DFT results

Be₂Nb₃B₂ (Immm) was studied in PBEsol with the coupling to phonons, where its Sommerfeld coefficient γ equals 7.26 mJ/(mol K²).